With HSE06 hybrid DFT, we obtain for Cu_i in monoclinic HfO2 [No. 14] (charge 0, spin 1/2, about C1 symmetry, nucleus: O with 4 Hf at 2.09 to 2.30 Å and 1 Cu at 2.20 Å, 2.2 Å from the atom with the most spin) (remark: this charge is never the stable one) a local p-channel spin population (PAW-sphere projection) of 0.047 electrons. With HSE06 hybrid DFT, we obtain for As_N in β-Si3N4 [No. 176] (charge -3, spin 1/2, on the N site with 3 Si at a mean 1.74 Å, about C1 symmetry, nucleus: N with 3 Si at 1.70 to 1.82 Å, 4.11 Å from the atom with the most spin) (remark: this charge is never the stable one) a local p-channel spin population (PAW-sphere projection) of 0.027 electrons. With HSE06 hybrid DFT, we obtain for Si on Al's site next to a vacancy of O in α-Al2O3 [R-3c] (charge 0, spin 1/2, about C1 symmetry, nucleus: O with 4 Al at 1.84 to 2.04 Å, 4.18 Å from the atom with the most spin) (remark: this charge is never the stable one) a local p-channel spin population (PAW-sphere projection) of 0.025 electrons. With HSE06 hybrid DFT, we obtain for As on Si's site next to a vacancy of Si in α-quartz SiO2 [P3221] (charge 0, spin 1/2, about C1 symmetry, nucleus: O with 1 O at 1.33 Å, part of the defect and with the most spin) a local p-channel spin population (PAW-sphere projection) of 0.597 electrons. With HSE06 hybrid DFT, we obtain for the (V_Hf + V_O) complex in HfZrO4 [No. 7] (polar orthorhombic phase, Hf and Zr in alternate (001) planes, charge -3, spin 1/2, on the O site with 2 Hf and 1 Zr at a mean 2.11 Å, about C1 symmetry, nucleus: O with 2 Hf at 2.10 to 2.32 Å and 2 Zr at 2.14 to 2.25 Å, 2.25 Å from the atom with the most spin) a local p-channel spin population (PAW-sphere projection) of 0.016 electrons. Calculations on Fe_Ga in InGaZnO4 [No. 10] (Ga and Zn ordered in rows, charge 0, spin 5/2, about Cs symmetry, nucleus: O with 1 Fe at 1.97 Å and 3 In at 2.20 to 2.23 Å, 1.97 Å from the atom with the most spin) with HSE06 hybrid DFT yield a local p-channel spin population (PAW-sphere projection) of 0.098 electrons. Calculations on a vacancy of O next to interstitial H in HfSiO4 [I41/amd] (charge -2, spin 1/2, about C1 symmetry, nucleus: O with 1 Si at 1.62 Å and 2 Hf at 2.17 to 2.19 Å, 3.7 Å from the atom with the most spin) with HSE06 hybrid DFT yield a local p-channel spin population (PAW-sphere projection) of 0.009 electrons. With HSE06 hybrid DFT, we obtain for the (B_Al + V_Al) complex in wurtzite AlN (charge -2, spin 1/2, about C1 symmetry, nucleus: N with 1 B at 1.68 Å and 3 Al at 1.92 to 1.94 Å, 2.5 Å from the atom with the most spin) a local p-channel spin population (PAW-sphere projection) of 0.052 electrons. With HSE06 hybrid DFT, we obtain for the (Ge_In + N_O) complex in c-In2O3 (charge +1, spin 1/2, on the In site with 6 O at a mean 2.18 Å, about C1 symmetry, nucleus: O with 1 Ge at 1.98 Å and 3 In at 2.26 to 2.29 Å, 2.64 Å from the atom with the most spin) (remark: this charge is never the stable one) a local p-channel spin population (PAW-sphere projection) of 0.061 electrons. With HSE06 hybrid DFT, we obtain for Ga_N in α-GaN (charge +1, spin 3/2, about C3v symmetry, nucleus: N with 4 Ga at 1.92 to 1.96 Å, 3.26 Å from the atom with the most spin, mean of 9 alike) a local p-channel spin population (PAW-sphere projection) of 0.047 electrons. With HSE06 hybrid DFT, we obtain for Y_Ti in anatase (TiO2) (charge +1, spin 1, about D2d symmetry, nucleus: Ti with 6 O at 1.83 to 2.14 Å, 2.14 Å from the atom with the most spin, mean of 4 alike) (remark: a lower, rearranged state exists) a local p-channel spin population (PAW-sphere projection) of -0.003 electrons and a d-orbital spin population in the atom's PAW sphere of -0.018 electrons. Calculations on Ge_Zr in baddeleyite (ZrO2) (charge -1, spin 1/2, about C1 symmetry, nucleus: O with 1 Ge at 1.87 Å and 2 Zr at 2.11 to 2.12 Å, 1.87 Å from the atom with the most spin) with HSE06 hybrid DFT (remark: this charge is never the stable one) yield a local p-channel spin population (PAW-sphere projection) of 0.047 electrons.